Simulation summary

GGA-PBE gives Fe₉Pt₂Ge [Cmmm, No. 65] a longest Pt bond length in the first coordination shell of 2.660 angstrom. GGA-PBEsol gives FePtPd₂Ni₄ [Pmm2, No. 25] (biaxial ε∥ = -0.5%, (010) plane) a longest Pt bond length in the first coordination shell of 2.726 angstrom and an out-of-plane strain normal to (010) of 0.585 %. GGA-PBE predicts that PtCuSn2 [Pnnm] (-3% biaxial strain in the (001) plane) has a longest Pt bond length in the first coordination shell of 2.766 angstrom. GGA-PBE predicts that PtNi₃GeSi₃ [Pm, No. 6] (biaxial ε∥ = -1%, (010) plane) has a longest Pt bond length in the first coordination shell of 2.817 angstrom and an out-of-plane strain normal to (010) of 1.238 %. GGA-PBEsol predicts that Co₂PtNiSi₄ [Pm, No. 6] (biaxial ε∥ = -1%, (001) plane) has a longest Pt bond length in the first coordination shell of 2.820 angstrom and an out-of-plane strain normal to (001) of 0.929 %. GGA-PBEsol gives ordered PtIn₁.₅Al₀.₅ [Cmmm, No. 65] (biaxial ε∥ = -3%, (001) plane) a longest Pt bond length in the first coordination shell of 2.788 angstrom and an out-of-plane strain normal to (001) of 3.296 %. r²SCAN gives PtPd₃Ge₂Si₂ [Pm, No. 6] (at 6 gigapascals) a longest Pt bond length in the first coordination shell of 2.921 angstrom and a volume change of -3.493 %. r²SCAN gives orthorhombic platinum silicide (biaxial ε∥ = -2.4%, (001) plane) a longest Pt bond length in the first coordination shell of 2.936 angstrom and an out-of-plane strain normal to (001) of 2.371 %. r²SCAN gives PtCu₅ [C2/m, No. 12] ([001] axis strained uniaxially by -0.5%) a longest Pt bond length in the first coordination shell of 2.689 angstrom and an average lateral strain of 0.209 %. GGA-PBEsol gives CoPt₂Ni [Cmmm, No. 65] (biaxial ε∥ = -0.75%, (100) plane) (remark: not the ground state) a longest Pt bond length in the first coordination shell of 2.695 angstrom and an out-of-plane strain normal to (100) of 0.635 %. GGA-PBEsol gives PtPdNi2Si4 [Pm] (+2.4% biaxial strain in the (100) plane) a longest Pt bond length in the first coordination shell of 2.910 angstrom and an out-of-plane strain normal to (100) of -2.009 %. GGA-PBEsol predicts that CoPtNi₆Si₈ [Pm, No. 6] (at 10 gigapascals) has a longest Pt bond length in the first coordination shell of 2.717 angstrom and a volume change of -4.656 %. GGA-PBEsol gives PtNiGe2 [P21/m] (+0.75% biaxial strain in the (001) plane) a longest Pt bond length in the first coordination shell of 2.945 angstrom and an out-of-plane strain normal to (001) of -0.859 %. GGA-PBEsol gives PdPtSi₂ [P2₁/m, No. 11] ([010] axis strained uniaxially by -1.5%) a longest Pt bond length in the first coordination shell of 2.916 angstrom and an average lateral strain of 0.608 %. r²SCAN gives WPt [Pmma, No. 51] (biaxial ε∥ = -1%, (100) plane) a longest Pt bond length in the first coordination shell of 2.815 angstrom and an out-of-plane strain normal to (100) of 0.582 %. GGA-PBE predicts that IrPt [C2/m, No. 12] (at 2 gigapascals) has a longest Pt bond length in the first coordination shell of 2.804 angstrom and a volume change of -0.666 %. r²SCAN predicts that W₂IrPt [Pmm2, No. 25] has a longest Pt bond length in the first coordination shell of 2.819 angstrom. GGA-PBEsol gives TiPtSi [Pnma] (-3% biaxial strain in the (001) plane) a longest Pt bond length in the first coordination shell of 3.054 angstrom and an out-of-plane strain normal to (001) of 2.456 %. PBE+D3(BJ) gives VPtS₂Se₂ [C2/m, No. 12] ([001] axis strained uniaxially by +1%) a longest Pt bond length in the first coordination shell of 2.551 angstrom and an average lateral strain of -0.380 %. r²SCAN predicts that W₃Ta₃PtAg [Pmmm, No. 47] (biaxial ε∥ = -0.75%, (001) plane) has a longest Pt bond length in the first coordination shell of 3.407 angstrom and an out-of-plane strain normal to (001) of 0.791 %. PBE+D3(BJ) gives HfPtSe₄ [P2/m, No. 10] (at 6 gigapascals) a longest Pt bond length in the first coordination shell of 2.589 angstrom and a volume change of -10.58 %. GGA-PBE gives Pt2Ni2GeSi3 [Pm] (+2% biaxial strain in the (100) plane) a longest Pt bond length in the first coordination shell of 3.014 angstrom and an out-of-plane strain normal to (100) of -1.710 %. GGA-PBE predicts that Pt₅Ni₃Ge₂Si₆ [Pm, No. 6] ([100] axis strained uniaxially by +1.2%) has a longest Pt bond length in the first coordination shell of 3.007 angstrom and an average lateral strain of -0.442 %. GGA-PBEsol gives ReMn₅Pt₂ [Amm2, No. 38] ([001] axis strained uniaxially by -0.8%) a longest Pt bond length in the first coordination shell of 2.677 angstrom and an average lateral strain of 0.204 %.